Simulation summary

B3N2As in Cm
functional: PBE0@PBE
calculated band gap: 2.0 eV

Co1 Ga2 Re3 V2 in R3m, constrained to the V₂Mn₃CoGa₂ lattice
functional: PBE
calculated band gap: 0.0 eV

Br1 I7 Pb2 Sn2, two-dimensional (2D) nanosheet
functional: PBEsol
calculated band gap: 2.1 eV

pyrite-type PtP₂ in Pa3̄, (001) in-plane biaxial strain of +1.5%
functional: PBEsol
calculated band gap: 1.0 eV